DFT results

According to r2SCAN, a (001)-oriented surface of effenbergerite (Han blue) (outermost layer a half layer of Ba, subsurface CuO$_4$, from the bulk band edges) has an E$_{vac}$ − E$_{CBM}$ of 1.69 eV.
According to HSE06, a (10$\bar{1}$4)-oriented surface of calcite-type gallium borate (outermost layer O, subsurface GaBO, from the bulk band edges) has an E$_{vac}$ − E$_{CBM}$ of 3.09 eV.
According to r2SCAN, a (11$\bar{2}$0)-oriented surface of hexagonal aluminum iodate (P6$_3$, no. 173) (outermost layer O, subsurface IO, a half layer of O, O, 2 I, a half layer of O, O, O and O, from the bulk band edges) has an E$_{vac}$ − E$_{CBM}$ of 4.53 eV.
At the r2SCAN level, the (110) surface of PtVO4 (I41md) (ending in 2 O over PtV, from the bulk band edges) shows an E$_{vac}$ − E$_{CBM}$ of 5.82 eV.
At the r²SCAN+rVV10 level, a (11$\bar{2}$0)-oriented surface of CuPt-ordered In$_2$AsP (R3m, no. 160) (outermost layer In$_2$AsP, subsurface In$_2$AsP, from the bulk band edges) shows an E$_{vac}$ − E$_{CBM}$ of 4.63 eV.
At the r2SCAN level, a (100)-oriented surface of orthorhombic Cu2 Er2 O5 (Pna2$_1$, no. 33) (outermost layer a half layer of O, subsurface Cu, Er, a half layer of O, O, 2 O, Er, Cu, Cu, Er, 2 O, O, 2 O, Er, Cu, Cu, Er, 2 O, O, 2 O, Er, Cu, Cu, Er, 2 O and O, from the bulk band edges) (remark: 4f levels left out) shows an E$_{vac}$ − E$_{CBM}$ of 4.31 eV.
According to HSE06, a (31$\bar{2}$)-oriented surface of monoclinic S2 Sb1 (C2/m, no. 12) (outermost layer S, subsurface S, S and SbS, from the bulk band edges) has an E$_{vac}$ − E$_{CBM}$ of 3.74 eV.
At the r2SCAN level, a (01$\bar{1}$2)-oriented surface of trigonal Ba1 Mo2 O8 Zn1 (P$\bar{3}$m1, no. 164) (outermost layer 2 O, subsurface O, from the bulk band edges) shows an E$_{vac}$ − E$_{CBM}$ of 3.37 eV.
According to r²SCAN+rVV10, the (11-2) surface of C10H8Br4CdN2 (P21/c) (ending in Br (out of HBr2) over C3H3Br (out of C5H4Br), C2NH2 (out of C3NH2), CdC3H2Br (out of CdC4H2Br2), C2NH (out of C3NH2), C5H3Br (out of C5H4Br) and N, from the bulk band edges) has an E$_{vac}$ − E$_{CBM}$ of 3.14 eV.
According to r2SCAN, the (010) surface of Ag2MnCr2Se6 (C2/m) (ending in CrSe2 over Ag, from the bulk band edges) has an E$_{vac}$ − E$_{CBM}$ of 5.01 eV.
According to r2SCAN, a (110)-oriented surface of orthorhombic Cu1 Ga1 S1 Te1 (I2$_1$2$_1$2$_1$, no. 24) (outermost layer CuGaS$_2$, subsurface CuGaTe$_2$, from the bulk band edges) has an E$_{vac}$ − E$_{CBM}$ of 4.37 eV.
At the HSE06 level, the (110) surface of ZnO2 (Pa-3) (ending in O over Zn2O2, from the bulk band edges) shows an E$_{vac}$ − E$_{CBM}$ of 2.31 eV.